Computed values

Task: estimate the r²SCAN result for Nb6GaC4 (Cmcm).
Answer: principal plasma energy ratio ħω_p,mid/ħω_p,max 0.97, solar absorptance of a flat surface 43 %, light transmittance τ_v of a layer of thickness 10 nm under daylight illumination 22 %, localised surface plasmon Q factor (−ε_1/ε_2) for 633 nm light 0.00, reflectance at 633 nm 52 % and reflectance contrast between polarisations at 633 nm 2 points

Task: estimate the r²SCAN result for MgTi2N3 (Immm).
Answer: principal plasma energy ratio ħω_p,mid/ħω_p,max 0.91, solar absorptance of a flat surface 58 %, light transmittance τ_v of a layer of thickness 10 nm under daylight illumination 68 %, localised surface plasmon Q factor (−ε_1/ε_2) for 633 nm light 0.00, reflectance at 633 nm 19 % and reflectance contrast between polarisations at 633 nm 7 points

Q: What does r²SCAN give for trigonal Rh7Pt2 (P-31m)?
A: The principal plasma energy ratio ħω_p,mid/ħω_p,max is 1, the solar absorptance of a flat surface is 16 %, the light transmittance τ_v of a layer of thickness 10 nm under daylight illumination is 11 %, the localised surface plasmon Q factor (−ε_1/ε_2) for 633 nm light is 1.15, the reflectance at 633 nm is 82 % and the reflectance contrast between polarisations at 633 nm is 0 points.

Q: What does r²SCAN give for rhombohedral TiW4 (R-3m)?
A: The principal plasma energy ratio ħω_p,mid/ħω_p,max is 1, the solar absorptance of a flat surface is 37 %, the light transmittance τ_v of a layer of thickness 200 nm under daylight illumination is 0.00 %, the localised surface plasmon Q factor (−ε_1/ε_2) for 555 nm light is 0.00, the reflectance at 555 nm is 56 % and the reflectance contrast between polarisations at 555 nm is 1 points.

Task: estimate the r²SCAN result for orthorhombic Hf3Co2Si3 (Cmcm).
Answer: principal plasma energy ratio ħω_p,mid/ħω_p,max 0.94, solar absorptance of a flat surface 49 %, light transmittance τ_v of a layer of thickness 200 nm under daylight illumination 0.00 %, localised surface plasmon Q factor (−ε_1/ε_2) for 555 nm light 0.00, reflectance at 555 nm 47 % and reflectance contrast between polarisations at 555 nm 5 points

Q: What does r²SCAN give for Ni3Bi2S2 (C2/m)?
A: The principal plasma energy ratio ħω_p,mid/ħω_p,max is 0.94, the solar absorptance of a flat surface is 44 %, the light transmittance τ_v of a layer of thickness 200 nm under daylight illumination is 0.00 %, the localised surface plasmon Q factor (−ε_1/ε_2) for 555 nm light is 0.00, the reflectance at 555 nm is 50 % and the reflectance contrast between polarisations at 555 nm is 7 points.

Task: estimate the r2SCAN+rVV10 result for tetragonal NdScSi (I4/mmm).
Answer: principal plasma energy ratio ħω_p,mid/ħω_p,max 1, solar absorptance of a flat surface 52 %, light transmittance τ_v of a layer of thickness 10 nm under daylight illumination 29 %, localised surface plasmon Q factor (−ε_1/ε_2) for 633 nm light 0.00, reflectance at 633 nm 50 % and reflectance contrast between polarisations at 633 nm 10 points

Task: estimate the r²SCAN result for orthorhombic NbSi (Cmcm).
Answer: principal plasma energy ratio ħω_p,mid/ħω_p,max 0.73, solar absorptance of a flat surface 43 %, light transmittance τ_v of a layer of thickness 10 nm under daylight illumination 22.8 %, localised surface plasmon Q factor (−ε_1/ε_2) for 555 nm light 0.00, reflectance at 555 nm 51 % and reflectance contrast between polarisations at 555 nm 7 points

Task: estimate the r²SCAN result for monoclinic ZrTa2N4 (C2/m).
Answer: principal plasma energy ratio ħω_p,mid/ħω_p,max 0.98, solar absorptance of a flat surface 49 %, light transmittance τ_v of a layer of thickness 10 nm under daylight illumination 63 %, localised surface plasmon Q factor (−ε_1/ε_2) for 633 nm light 0.51, reflectance at 633 nm 46 % and reflectance contrast between polarisations at 633 nm 43 points

Q: What does r2SCAN+rVV10 give for trigonal TiTeS (P3m1)?
A: The principal plasma energy ratio ħω_p,mid/ħω_p,max is 1, the solar absorptance of a flat surface is 55 %, the light transmittance τ_v of a layer of thickness 10 nm under daylight illumination is 38 %, the localised surface plasmon Q factor (−ε_1/ε_2) for 633 nm light is 0.00, the reflectance at 633 nm is 37 % and the reflectance contrast between polarisations at 633 nm is 3 points.

Q: What does r²SCAN give for orthorhombic Cs5Bi2 (Ibam)?
A: The principal plasma energy ratio ħω_p,mid/ħω_p,max is 0.72, the solar absorptance of a flat surface is 76 %, the light transmittance τ_v of a layer of thickness 10 nm under daylight illumination is 53 %, the localised surface plasmon Q factor (−ε_1/ε_2) for 633 nm light is 0.00, the reflectance at 633 nm is 25 % and the reflectance contrast between polarisations at 633 nm is 6 points.

Q: What does r²SCAN give for tetragonal LaOsSi3 (I4mm)?
A: The principal plasma energy ratio ħω_p,mid/ħω_p,max is 0.74, the solar absorptance of a flat surface is 45 %, the light transmittance τ_v of a layer of thickness 200 nm under daylight illumination is 0.00 %, the localised surface plasmon Q factor (−ε_1/ε_2) for 555 nm light is 0.02, the reflectance at 555 nm is 55 % and the reflectance contrast between polarisations at 555 nm is 12 points.

Q: What does r²SCAN give for tetragonal LaNbSi (P4/nmm)?
A: The principal plasma energy ratio ħω_p,mid/ħω_p,max is 1, the solar absorptance of a flat surface is 45 %, the light transmittance τ_v of a layer of thickness 10 nm under daylight illumination is 20 %, the localised surface plasmon Q factor (−ε_1/ε_2) for 633 nm light is 0.00, the reflectance at 633 nm is 55 % and the reflectance contrast between polarisations at 633 nm is 7 points.

Task: estimate the r²SCAN result for cubic WSi (P2_13).
Answer: principal plasma energy ratio ħω_p,mid/ħω_p,max 1, solar absorptance of a flat surface 47 %, light transmittance τ_v of a layer of thickness 10 nm under daylight illumination 40 %, localised surface plasmon Q factor (−ε_1/ε_2) for 250 nm light 0.00, reflectance at 250 nm 39 % and reflectance contrast between polarisations at 250 nm 0 points

Task: estimate the r²SCAN result for tetragonal FeAl5 (I4/mcm).
Answer: principal plasma energy ratio ħω_p,mid/ħω_p,max 0.80, solar absorptance of a flat surface 43 %, light transmittance τ_v of a layer of thickness 10 nm under daylight illumination 16 %, localised surface plasmon Q factor (−ε_1/ε_2) for 633 nm light 0.00, reflectance at 633 nm 53 % and reflectance contrast between polarisations at 633 nm 16 points

Task: estimate the r²SCAN result for orthorhombic MnCoB3 (Cmcm).
Answer: principal plasma energy ratio ħω_p,mid/ħω_p,max 0.98, solar absorptance of a flat surface 45 %, light transmittance τ_v of a layer of thickness 10 nm under daylight illumination 21 %, localised surface plasmon Q factor (−ε_1/ε_2) for 633 nm light 0.00, reflectance at 633 nm 56 % and reflectance contrast between polarisations at 633 nm 0 points

Q: What does r²SCAN give for cubic Ni (Fm-3m)?
A: The principal plasma energy ratio ħω_p,mid/ħω_p,max is 1, the solar absorptance of a flat surface is 26 %, the light transmittance τ_v of a layer of thickness 10 nm under daylight illumination is 16.6 %, the localised surface plasmon Q factor (−ε_1/ε_2) for 555 nm light is 0.52, the reflectance at 555 nm is 68 % and the reflectance contrast between polarisations at 555 nm is 0 points.

Task: estimate the r²SCAN result for antiperovskite Pr3SnN.
Answer: principal plasma energy ratio ħω_p,mid/ħω_p,max 1, solar absorptance of a flat surface 50 %, light transmittance τ_v of a layer of thickness 10 nm under daylight illumination 33 %, localised surface plasmon Q factor (−ε_1/ε_2) for 633 nm light 0.00, reflectance at 633 nm 47 % and reflectance contrast between polarisations at 633 nm 0 points

Q: What does r2SCAN+rVV10 give for monoclinic Hf2Sb3Te (Cm)?
A: The principal plasma energy ratio ħω_p,mid/ħω_p,max is 0.89, the solar absorptance of a flat surface is 53 %, the light transmittance τ_v of a layer of thickness 10 nm under daylight illumination is 22 %, the localised surface plasmon Q factor (−ε_1/ε_2) for 633 nm light is 0.00, the reflectance at 633 nm is 45 % and the reflectance contrast between polarisations at 633 nm is 6 points.

Task: estimate the r²SCAN result for hexagonal ScAl2B6 (P6/mmm).
Answer: principal plasma energy ratio ħω_p,mid/ħω_p,max 0.50, solar absorptance of a flat surface 45 %, light transmittance τ_v of a layer of thickness 10 nm under daylight illumination 35 %, localised surface plasmon Q factor (−ε_1/ε_2) for 633 nm light 0.00, reflectance at 633 nm 51 % and reflectance contrast between polarisations at 633 nm 18 points

Task: estimate the r²SCAN result for trigonal ordered Ta0.5Nb1.5GaC (P3m1).
Answer: principal plasma energy ratio ħω_p,mid/ħω_p,max 1, solar absorptance of a flat surface 47 %, light transmittance τ_v of a layer of thickness 10 nm under daylight illumination 24 %, localised surface plasmon Q factor (−ε_1/ε_2) for 633 nm light 0.00, reflectance at 633 nm 47 % and reflectance contrast between polarisations at 633 nm 2 points

Q: What does r²SCAN give for rock-salt TbTe?
A: The principal plasma energy ratio ħω_p,mid/ħω_p,max is 1, the solar absorptance of a flat surface is 41 %, the light transmittance τ_v of a layer of thickness 10 nm under daylight illumination is 75 %, the localised surface plasmon Q factor (−ε_1/ε_2) for 532 nm light is 0.044, the reflectance at 532 nm is 23 % and the reflectance contrast between polarisations at 532 nm is 0 points.

Task: estimate the r²SCAN result for orthorhombic ordered Mg1.5Zn0.5Au (Cmmm).
Answer: principal plasma energy ratio ħω_p,mid/ħω_p,max 0.94, solar absorptance of a flat surface 13 %, light transmittance τ_v of a layer of thickness 10 nm under daylight illumination 22 %, localised surface plasmon Q factor (−ε_1/ε_2) for 633 nm light 2.36, reflectance at 633 nm 88 % and reflectance contrast between polarisations at 633 nm 1 points

Q: What does r²SCAN give for SrCu9Zn2 (I41/amd)?
A: The principal plasma energy ratio ħω_p,mid/ħω_p,max is 0.81, the solar absorptance of a flat surface is 21 %, the light transmittance τ_v of a layer of thickness 10 nm under daylight illumination is 41 %, the localised surface plasmon Q factor (−ε_1/ε_2) for 633 nm light is 2.30, the reflectance at 633 nm is 83 % and the reflectance contrast between polarisations at 633 nm is 3 points.

Q: What does r²SCAN give for ErNiAl4 (Cmcm)?
A: The principal plasma energy ratio ħω_p,mid/ħω_p,max is 0.88, the solar absorptance of a flat surface is 38 %, the light transmittance τ_v of a layer of thickness 10 nm under daylight illumination is 17 %, the localised surface plasmon Q factor (−ε_1/ε_2) for 633 nm light is 0.00, the reflectance at 633 nm is 57 % and the reflectance contrast between polarisations at 633 nm is 4 points.

Q: What does r²SCAN give for delta1-MoN?
A: The principal plasma energy ratio ħω_p,mid/ħω_p,max is 0.85, the solar absorptance of a flat surface is 33 %, the light transmittance τ_v of a layer of thickness 10 nm under daylight illumination is 54 %, the localised surface plasmon Q factor (−ε_1/ε_2) for 532 nm light is 0.00, the reflectance at 532 nm is 37 % and the reflectance contrast between polarisations at 532 nm is 18 points.

Q: What does r²SCAN give for orthorhombic ZrMoMn (Imma)?
A: The principal plasma energy ratio ħω_p,mid/ħω_p,max is 0.92, the solar absorptance of a flat surface is 37 %, the light transmittance τ_v of a layer of thickness 200 nm under daylight illumination is 0.00 %, the localised surface plasmon Q factor (−ε_1/ε_2) for 555 nm light is 0.06, the reflectance at 555 nm is 60 % and the reflectance contrast between polarisations at 555 nm is 6 points.

Task: estimate the r²SCAN result for hexagonal BiSc4Te3 (P6_3/mmc).
Answer: principal plasma energy ratio ħω_p,mid/ħω_p,max 1, solar absorptance of a flat surface 60 %, light transmittance τ_v of a layer of thickness 10 nm under daylight illumination 56 %, localised surface plasmon Q factor (−ε_1/ε_2) for 633 nm light 0.00, reflectance at 633 nm 30 % and reflectance contrast between polarisations at 633 nm 2 points

Q: What does r2SCAN+rVV10 give for orthorhombic Sc3SbTe2 (Immm)?
A: The principal plasma energy ratio ħω_p,mid/ħω_p,max is 0.93, the solar absorptance of a flat surface is 59 %, the light transmittance τ_v of a layer of thickness 10 nm under daylight illumination is 51 %, the localised surface plasmon Q factor (−ε_1/ε_2) for 633 nm light is 0.00, the reflectance at 633 nm is 28 % and the reflectance contrast between polarisations at 633 nm is 2 points.

Task: estimate the r2SCAN+rVV10 result for hexagonal Ho10Tl3Bi3 (P-62m).
Answer: principal plasma energy ratio ħω_p,mid/ħω_p,max 1, solar absorptance of a flat surface 51 %, light transmittance τ_v of a layer of thickness 200 nm under daylight illumination 0.00 %, localised surface plasmon Q factor (−ε_1/ε_2) for 555 nm light 0.00, reflectance at 555 nm 48 % and reflectance contrast between polarisations at 555 nm 0 points

Q: What does r²SCAN give for AlZr4N3 (P63/mmc)?
A: The principal plasma energy ratio ħω_p,mid/ħω_p,max is 0.95, the solar absorptance of a flat surface is 37 %, the light transmittance τ_v of a layer of thickness 10 nm under daylight illumination is 20 %, the localised surface plasmon Q factor (−ε_1/ε_2) for 633 nm light is 0.19, the reflectance at 633 nm is 63 % and the reflectance contrast between polarisations at 633 nm is 4 points.

Task: estimate the r²SCAN result for α-Ti3SiC2.
Answer: principal plasma energy ratio ħω_p,mid/ħω_p,max 1, solar absorptance of a flat surface 46 %, light transmittance τ_v of a layer of thickness 10 nm under daylight illumination 22 %, localised surface plasmon Q factor (−ε_1/ε_2) for 633 nm light 0.00, reflectance at 633 nm 52 % and reflectance contrast between polarisations at 633 nm 1 points